First-principles data

Mg<sub>2</sub>RhAu<sub>4</sub> (I4/mmm, #139) by r2SCAN => electric field gradient V<sub>zz</sub> at Au -25.9 ×10²¹ V/m², asymmetry parameter η of the Au EFG tensor 0.76, magnitude of C<sub>Q</sub>(Au) 342 MHz, highest Au NQR frequency 187 MHz
V<sub>3</sub>IrN (Cmcm, #63) by r2SCAN => electric field gradient V<sub>zz</sub> at Ir 9.85 ×10²¹ V/m², asymmetry parameter η of the Ir EFG tensor 0.50, magnitude of C<sub>Q</sub>(Ir) 194 MHz, highest Ir NQR frequency 101 MHz
Ba<sub>2</sub>MgAl (Cmcm, #63) by r2SCAN => electric field gradient V<sub>zz</sub> at Ba 4.27 ×10²¹ V/m², asymmetry parameter η of the Ba EFG tensor 0.31, magnitude of C<sub>Q</sub>(Ba) 24.4 MHz, highest Ba NQR frequency 12.4 MHz, electric field gradient V<sub>zz</sub> at Mg -1.88 ×10²¹ V/m², asymmetry parameter η of the Mg EFG tensor 0.52
La<sub>2</sub>YAu<sub>2</sub>Zn<sub>2</sub>Si<sub>4</sub> (Immm, #71) by r2SCAN => electric field gradient V<sub>zz</sub> at Au -11.9 ×10²¹ V/m², asymmetry parameter η of the Au EFG tensor 0.32, magnitude of C<sub>Q</sub>(Au) 157 MHz, highest Au NQR frequency 79.7 MHz
VRhIr<sub>2</sub> (Cmcm, #63) by r2SCAN => electric field gradient V<sub>zz</sub> at Ir -7.45 ×10²¹ V/m², asymmetry parameter η of the Ir EFG tensor 1, magnitude of C<sub>Q</sub>(Ir) 147 MHz, highest Ir NQR frequency 84.8 MHz
Sr<sub>2</sub>FeTiO<sub>6</sub> (P4/mmm, #123) by r²SCAN+U => electric field gradient V<sub>zz</sub> at Sr 0.29 ×10²¹ V/m², asymmetry parameter η of the Sr EFG tensor 0.03, magnitude of C<sub>Q</sub>(Sr) 2.11 MHz, highest Sr NQR frequency 0.351 MHz, electric field gradient V<sub>zz</sub> at Fe -4.00 ×10²¹ V/m²
CsCuHgCl<sub>4</sub> (P2<sub>1</sub>/m, #11) by r²SCAN+rVV10 => electric field gradient V<sub>zz</sub> at Hg -33.6 ×10²¹ V/m², asymmetry parameter η of the Hg EFG tensor 0.02, magnitude of C<sub>Q</sub>(Hg) 314 MHz, highest Hg NQR frequency 157 MHz
Rh<sub>2</sub>Pt<sub>9</sub>Au (P4/mmm, #123) by r2SCAN => electric field gradient V<sub>zz</sub> at Au 3.01 ×10²¹ V/m², asymmetry parameter η of the Au EFG tensor 0.00, magnitude of C<sub>Q</sub>(Au) 39.8 MHz, highest Au NQR frequency 19.9 MHz
FrHgAs (P6<sub>3</sub>/mmc, #194) by r²SCAN+rVV10 => electric field gradient V<sub>zz</sub> at Hg 50.3 ×10²¹ V/m², asymmetry parameter η of the Hg EFG tensor 0.00, magnitude of C<sub>Q</sub>(Hg) 471 MHz, highest Hg NQR frequency 236 MHz
RbAuSe<sub>2</sub> (P4/mbm, #127) by r²SCAN+rVV10 => electric field gradient V<sub>zz</sub> at Au 21.2 ×10²¹ V/m², asymmetry parameter η of the Au EFG tensor 0.44
MgRhPt (Imma) by r2SCAN => electric field gradient V<sub>zz</sub> at Pt -18.6 ×10²¹ V/m², asymmetry parameter η of the Pt EFG tensor 0.12
Zr<sub>6</sub>RhPt (R-3, #148) by r2SCAN => electric field gradient V<sub>zz</sub> at Pt -2.53 ×10²¹ V/m², asymmetry parameter η of the Pt EFG tensor 0.00
Ta<sub>2</sub>FeCoIr<sub>2</sub>Zn<sub>2</sub> (P-4m2, #115) by r2SCAN => electric field gradient V<sub>zz</sub> at Ta -2.14 ×10²¹ V/m², magnitude of C<sub>Q</sub>(Ta) 164 MHz, highest Ta NQR frequency 32.4 MHz
SrLa<sub>2</sub>Bi<sub>2</sub> (P4/mbm, #127) by r²SCAN+rVV10 => electric field gradient V<sub>zz</sub> at Sr 0.39 ×10²¹ V/m², asymmetry parameter η of the Sr EFG tensor 0.69, magnitude of C<sub>Q</sub>(Sr) 2.85 MHz, highest Sr NQR frequency 0.457 MHz, electric field gradient V<sub>zz</sub> at La -7.52 ×10²¹ V/m², asymmetry parameter η of the La EFG tensor 0.68
La<sub>4</sub>AuGeN (Cmcm, #63) by r2SCAN => electric field gradient V<sub>zz</sub> at Au 58.4 ×10²¹ V/m², asymmetry parameter η of the Au EFG tensor 0.04, magnitude of C<sub>Q</sub>(Au) 772 MHz, highest Au NQR frequency 386 MHz
CsLiHgF4 (P21/m) by r2SCAN => electric field gradient V<sub>zz</sub> at Hg 13.7 ×10²¹ V/m², asymmetry parameter η of the Hg EFG tensor 0.84, magnitude of C<sub>Q</sub>(Hg) 128 MHz, highest Hg NQR frequency 71.4 MHz
Mg<sub>11</sub>Ir<sub>4</sub>In<sub>9</sub> (Cmmm, #65) by r2SCAN => electric field gradient V<sub>zz</sub> at Ir -3.44 ×10²¹ V/m², asymmetry parameter η of the Ir EFG tensor 0.15, magnitude of C<sub>Q</sub>(Ir) 67.9 MHz, highest Ir NQR frequency 34.1 MHz
NbV2Au2 (I4/mmm) by r2SCAN => electric field gradient V<sub>zz</sub> at Au -10.6 ×10²¹ V/m², asymmetry parameter η of the Au EFG tensor 0.07, magnitude of C<sub>Q</sub>(Au) 140 MHz, highest Au NQR frequency 69.9 MHz
KLiIrBr<sub>6</sub> (P-31c, #163) by r²SCAN+rVV10 => electric field gradient V<sub>zz</sub> at Ir -26.3 ×10²¹ V/m²
Ba<sub>2</sub>SrIr (Cmcm, #63) by r²SCAN+rVV10 => electric field gradient V<sub>zz</sub> at Ba 4.08 ×10²¹ V/m², asymmetry parameter η of the Ba EFG tensor 0.95, magnitude of C<sub>Q</sub>(Ba) 23.3 MHz, highest Ba NQR frequency 13.3 MHz, electric field gradient V<sub>zz</sub> at Sr 5.86 ×10²¹ V/m², asymmetry parameter η of the Sr EFG tensor 0.36
Th<sub>2</sub>RuIr<sub>3</sub>Si<sub>4</sub> (P-4m2, #115) by r2SCAN => electric field gradient V<sub>zz</sub> at Ru 4.37 ×10²¹ V/m²
MoMnIr2 (P4/mmm) by r2SCAN => electric field gradient V<sub>zz</sub> at Ir 7.35 ×10²¹ V/m², asymmetry parameter η of the Ir EFG tensor 0.84, magnitude of C<sub>Q</sub>(Ir) 145 MHz, highest Ir NQR frequency 80.6 MHz
LaAuTe<sub>2</sub> (Pbcm, #57) by r²SCAN+rVV10 => electric field gradient V<sub>zz</sub> at Au 37.6 ×10²¹ V/m², asymmetry parameter η of the Au EFG tensor 0.36
Ag2Cl8IrRb (P-1) by r²SCAN+rVV10 => electric field gradient V<sub>zz</sub> at Ir -12.5 ×10²¹ V/m², asymmetry parameter η of the Ir EFG tensor 0.55, magnitude of C<sub>Q</sub>(Ir) 248 MHz, highest Ir NQR frequency 130 MHz
FrHgF<sub>5</sub> (Imma, #74) by r2SCAN => electric field gradient V<sub>zz</sub> at Hg -29.8 ×10²¹ V/m², asymmetry parameter η of the Hg EFG tensor 0.05, magnitude of C<sub>Q</sub>(Hg) 279 MHz, highest Hg NQR frequency 140 MHz
Ca3HgBr8 (R-3m) by r²SCAN+rVV10 => electric field gradient V<sub>zz</sub> at Hg 2.56 ×10²¹ V/m², asymmetry parameter η of the Hg EFG tensor 0.00
Mg<sub>5</sub>Rh<sub>4</sub>Pt (P4/mmm, #123) by r2SCAN => electric field gradient V<sub>zz</sub> at Pt -5.44 ×10²¹ V/m², asymmetry parameter η of the Pt EFG tensor 0.00
K8Au2O3 (C2/m) by r²SCAN+rVV10 => electric field gradient V<sub>zz</sub> at Au 2.11 ×10²¹ V/m², asymmetry parameter η of the Au EFG tensor 0.89, magnitude of C<sub>Q</sub>(Au) 27.9 MHz, highest Au NQR frequency 15.7 MHz
PdPtZn (Cmcm) by r2SCAN => electric field gradient V<sub>zz</sub> at Pt 5.51 ×10²¹ V/m², asymmetry parameter η of the Pt EFG tensor 0.21
RbAuS (Cmcm) by r²SCAN+rVV10 => electric field gradient V<sub>zz</sub> at Au -55.0 ×10²¹ V/m², asymmetry parameter η of the Au EFG tensor 0.07
Y<sub>6</sub>CoNi (Pmc2<sub>1</sub>, #26) by r2SCAN => electric field gradient V<sub>zz</sub> at Co 5.88 ×10²¹ V/m², asymmetry parameter η of the Co EFG tensor 0.92, magnitude of C<sub>Q</sub>(Co) 59.7 MHz, highest Co NQR frequency 11.6 MHz, electric field gradient V<sub>zz</sub> at Ni 7.04 ×10²¹ V/m², asymmetry parameter η of the Ni EFG tensor 0.42
Ca<sub>5</sub>Au<sub>2</sub> (C2/c, #15) by r2SCAN => electric field gradient V<sub>zz</sub> at Au 9.85 ×10²¹ V/m², asymmetry parameter η of the Au EFG tensor 0.56, magnitude of C<sub>Q</sub>(Au) 130 MHz, highest Au NQR frequency 68.5 MHz